compound & case & method & remark & ΔE$_b$ (positive if bound) with respect to H_i 7.0 Å deep in the 4H-SiC, E$_F$ = E$_{VBM}$(4H-SiC) [eV] & energy to release H into an interstitial site 7.0 Å into 4H-SiC, Fermi level mid-gap in 4H-SiC [eV] & hydrogen binding energy (> 0 if bound) relative to the interstitial 7.0 Å within 4H-SiC, E$_F$ at the CBM of 4H-SiC [eV] \\
\hline
O_C–H complex near the interface between SiO$_2$ and the polar faces of 4H-SiC & 4.2 Å into the 4H-SiC from interface 1, the Si face, (0001), of 4H-SiC against SiO2 & r²SCAN & one site in one model; not checked against measurements & -0.34 & 2.26 & 0.92 \\